Task: estimate the r²SCAN result for a Zn atom (bonded to 5 O; to 4 O without the defect; 3.69 Å from the defect) at an O vacancy (charge 0; the missing O was bonded to 1 In, 2 Ga and 1 Zn; nearest metals In at 1.6 Å, Ga at 2.0 Å, Zn at 2.1 Å, Ga at 2.2 Å and Zn at 3.6 Å) in In-Ga-Zn oxide (amorphous, 1:3:2 metal atomic ratio) (remark: not checked against measurements; a learned potential made the glass; with the core hole its sign may differ).
Answer: Zn 1s binding energy shift without final-state effects, relative to the Zn average in the defect-free film -0.21 eV and initial-state contribution to the Zn 1s binding energy shift, referenced to the same atom with no defect present -0.20 eV

Q: What does HSE06 on r²SCAN geometries give for an O atom (bonded to 2 Ga; 3.16 Å from the defect) at interstitial H (charge +1; as a hydroxyl; nearest metals Ga at 2.4 Å, Ga at 2.5 Å, Ga at 2.6 Å, Ga at 2.8 Å and Ga at 3.1 Å) in amorphous In-Ga oxide (In:Ga = 1:5) (remark: such values missed their lab check; a learned potential made the glass; includes a lasting rearrangement of the glass; the sign means little, as η is near 1)?
A: The ¹⁷O quadrupole coupling constant (C_Q) is -5.55 MHz.

Q: What does RPBE//rev-vdW-DF2 give for the reaction Ti(CH3)Cl* → Ti(CH3)* + Cl* on Al-terminated Al3Ti(110) precovered with 5.7 Al(CH3) per nm² (periodic surface cell of 1.4 square nanometres) (remark: the layer has a lower arrangement that the search missed; the barrier may be too high, as the path starts above the reactants' lowest state; the layer rearranges into a higher form than its reference, and a lower one may exist; the search may have missed a lower arrangement of the layer)?
A: The reaction barrier measured from the adsorbed reactant is 1.16 eV and the ETS(covered) − ETS(clean), both relative to the gas phase is 0.71 eV.

Q: What does ωB97M-V/SMD//B3LYP-D4 with no outer waters give for the aqueous conversion of [Ge(C2H4O2)(OH)3]⁻ (trigonal bipyramidal, singlet, ligand bound by 2 alcohol O) to [Ge(C2H5O2)(OH)4]⁻ (trigonal bipyramidal, singlet, ligand bound by 1 alcohol O, protonated at alcohol O) (balanced by liquid water; ligand, in any protonation state: ethylene glycol) (remark: not checked against measurements)?
A: The ΔG° at 25 °C is 25.9 kJ mol⁻¹.

Q: What does HSE give for a Cl dopant on a Sb site (ClSb) in ordered AlSb0.5As0.5 in P-4m2 (ordered phase of the alloy)?
A: The distance between Cl and its nearest neighbor Al in the +2 charge state is 2.41 Å, the displacement of Cl from the lattice site in charge state +2 is 0.41 Å, the distance between Cl and its nearest neighbor Al in the 0 charge state is 2.32 Å and the displacement of Cl from the lattice site in charge state 0 is 1.07 Å.

Q: What does optB88-vdW//rev-vdW-DF2 give for cyclo[CCHCHCHCH]* → cyclo[CCCHCHCH]* + H* on Rh(100) (remark: not checked against measurements)?
A: The reaction energy for separately adsorbed reactants and products is 0.14 eV.

Task: estimate the HSE result for V_Ga near the SiO2/(1-100)-oriented GaN interface (in GaN, 4.3 Å from interface 2, bonded to 4 N atoms) (remark: one site in one model; the defect moves or rebonds away from this site; not converged with the cell's size; this method missed its lab check).
Answer: U_eff = E(q+1) + E(q−1) − 2E(q) at q = +3 1.18 eV, U_eff = E(q+1) + E(q−1) − 2E(q) at q = +2 -0.25 eV and U_eff = E(q+1) + E(q−1) − 2E(q) at q = +1 0.01 eV

Q: What does HSE give for interstitial O near the interface of amorphous HfO2 on amorphous In2O3 (1.1 Å into the amorphous In2O3 from interface 2, bonded to 2 In + 1 O at charge +2, bonded to 1 Hf + 3 In at charge -2) (remark: one site in one model; a metastable level; the glass itself may hold the carrier; includes a wider rearrangement of the stack; the defect moves or rebonds away from this site; not converged with the cell's size; its depth differs with its charge; this method missed its lab check)?
A: The thermodynamic charge-state transition energy (+1/0) measured from the valence band top of amorphous In2O3 is 0.67 eV, the Ec − E(+1/0), amorphous In2O3 is 1.36 eV, the thermodynamic charge-state transition energy (+1/0) measured from the valence band top of amorphous HfO2 is 0.69 eV and the Ec − E(+1/0), amorphous HfO2 is 4.86 eV.

Q: What does r²SCAN on HSE06 geometries give for the vacancy-Mg pair (VN–MgAl) in wurtzite AlN in P63mc (charge +1, spin 1/2, about Cs symmetry, nucleus: N with 4 Al at 1.84 to 1.92 Å, 1.84 Å from the atom with the most spin, mean of 2 alike)?
A: The e²Qq/h (¹⁴N) is 0.36 MHz and the integrated spin magnetization in the atom's Voronoi volume is 0.026 electrons.

Q: What does optB86b-vdW on r²SCAN geometries give for vacancy-mediated Ga diffusion in W in Pm-3n (substituting for W, as a complex with a vacant W site) (remark: the same calculation in r2SCAN missed its lab check on differences between solutes)?
A: The activation energy of diffusion with equilibrium vacancies is 6.12 eV and the activation energy for diffusion with a frozen-in vacancy concentration is 2.51 eV.

Task: estimate the optB86b-vdW on r²SCAN geometries result for vacancy-mediated Bi diffusion in Mo in Im-3m (substituting for Mo, as a complex with a vacant Mo site) (remark: not checked against measurements).
Answer: migration barrier in all three dimensions 1.79 eV, energy of the highest solute–vacancy exchange transition state above the lowest-energy solute–vacancy pair 0.31 eV and Eb(solute–vacancy), with Eb > 0 for attraction 0.94 eV

Task: estimate the rev-vdW-DF2 result for the elementary step CH2OH* + * → CHOH* + H* on NiAl(100) with Al termination (remark: not checked against measurements).
Answer: reaction energy for separately adsorbed reactants and products 0.27 eV

Q: What does DD-RSH-CAM give for a Pt dopant on a Mo site (PtMo) in molybdenite (MoS2) in P63/mmc?
A: The classical barrier for nonradiative electron capture in the 0 charge state is 0.63 eV and the peak emission energy Eem for electron capture at charge 0 (if radiative) is 0.61 eV.

Q: What does HSE give for N on O's site next to Si on Hf's site in HfO2 in Pca21 (charge 0, spin 1/2, on the O site with 3 Hf at a mean 2.10 Å, about C1 symmetry, nucleus: Hf with 6 O at 2.11 to 2.29 Å and 1 N at 2.29 Å, 2.29 Å from the atom with the most spin) (remark: this charge is never the stable one; the electron may be partly the host's own)?
A: The integrated spin magnetization in the atom's Voronoi volume is -0.007 electrons, the local s-channel spin population (PAW-sphere projection) is -0.001 electrons, the PAW-sphere p spin population of the atom is -0.001 electrons and the d contribution to the site's PAW-sphere spin magnetisation is -0.008 electrons.

Task: estimate the LAK on r²SCAN geometries result for an In atom (bonded to 5 O at 2.02 to 2.26 Å) in In-Ga-Zn oxide (amorphous, 5:1:3 metal atomic ratio) (pristine, quenched model 5) (remark: such values missed their lab check, which had only other elements; a learned potential made the glass).
Answer: ¹¹⁵In nuclear quadrupole coupling constant (C_Q) -155 MHz

Q: What does r²SCAN on r²SCAN+rVV10 geometries give for intact adsorbed 1,3-dimethylimidazol-2-ylidene on α-cristobalite SiO2(101) with 2.4 OSiMe3 and 2.4 OH per nm² (coverage 0.61 per nm²) (remark: one of several forms of this termination)?
A: The change in vacuum level on adsorption (after minus before) is -0.66 eV.

Task: estimate the HSE06 on r²SCAN+rVV10 geometries result for ZrO2:(Y,V) in the polar Pca2₁ phase, on 9.38% and 9.38% of cation sites respectively (no applied stress, one quasirandom Zr26Y3V3O64 supercell, lowest-energy route found for polarity inversion of 32 f.u., path unconstrained) (remark: not checked against measurements; the polar phase is strongly distorted; the path passes a structure below both polar states).
Answer: ferroelectric switching barrier 11.8 meV per formula unit

Q: What does r²SCAN give for an O atom (bonded to 4 In; 2.70 Å from the defect) at an O vacancy (charge 0; the missing O was bonded to 4 In; nearest metals In at 1.9 Å, In at 2.0 Å, In at 2.4 Å, In at 2.5 Å and In at 3.6 Å) in glassy In2O3 (remark: such values missed their lab check; a learned potential made the glass; it may ionize in a larger cell)?
A: The ¹⁷O quadrupole coupling constant (C_Q) is -2.08 MHz and the EFG asymmetry parameter η is 0.80.

Task: estimate the BEEF-vdW on rev-vdW-DF2 geometries result for an ordered monolayer of the phosphonic acid C11H23O3P (R-PO(OH)2 → RPO3H* + ½ H2, R = undec-10-enyl) on bare Ir(111) (remark: not checked against measurements; a thicker slab probably binds a little more strongly; a small difference, which magnifies errors).
Answer: reaction energy ΔEr per molecule inserted into the monolayer (from 3.93 to 4.49 molecules/nm², negative if downhill) -0.1 eV and reaction energy ΔEr per molecule inserted into the monolayer (from 4.49 to 5.24 molecules/nm², negative if downhill) -1.2 eV

Task: estimate the r²SCAN+rVV10 result for the polar Pca2₁ phase of Hf0.5Zr0.5O2 doped with N on 3.12% of anion sites and compensated by vacancies on 1.56% of O sites ((001) film, -2% biaxial strain, one Hf16Zr16O61N2 SQS).
Answer: effective CN of Hf 6.7, d_mean(Hf), bond length 2.118 Å, effective CN of Zr 6.7, d_mean(Zr), bond length 2.127 Å, effective CN of O 3.4 and d_mean(O), bond length 2.121 Å

Q: What does PBEsol (partly with r²SCAN force constants) + T-matrix and Boltzmann transport give for Si at an interstitial site (Si_i) in α-Ga2O3 in R-3c (defect charge +4, conc. 1E20 cm-3, w/o free-carrier scattering, directional avg.) (remark: the same calculation in r2SCAN missed its lab check on dopants that give free carriers; the defect's scattering is probably a little low)?
A: The lattice thermal conductivity κL at 300 K with the defect modeled as a massless force-constant perturbation is 11.0 W/(m K).

Task: estimate the optB86b-vdW on r²SCAN geometries result for an Au dopant on an Al site (AuAl) in AlMo3 in Pm-3n (remark: not checked against measurements).
Answer: dissolution energy of Au with elemental bulk Au and Al as reference states 1.55 eV

Task: estimate the HSE result for gallium on the silicon site near the interface of Si3N4 on polar-face Al0.25Ga0.75N (2.8 Å into the amorphous Si3N4 from interface 2, the N face, (000-1), of Al0.25Ga0.75N against Si3N4, at a site bonded to 4 N) (remark: one site in one model; involves a charge at which the stack's own anions bond to each other; not converged with the cell's size; this method missed its lab check).
Answer: U_eff = E(q+1) + E(q−1) − 2E(q) at q = 0 -0.70 eV

Q: What does LAK on r²SCAN geometries give for a Zn atom (bonded to 4 O; to 5 O without the defect; 2.66 Å from the defect) at interstitial H (charge +1; as a hydroxyl; nearest metals Zn at 2.4 Å, Zn at 2.5 Å, Zn at 2.7 Å, In at 2.8 Å and Zn at 3.0 Å) in amorphous In-Zn oxide (In:Zn = 1:3) (remark: such values missed their lab check; a learned potential made the glass)?
A: The QCC C_Q for Zn-67 is 30.3 MHz.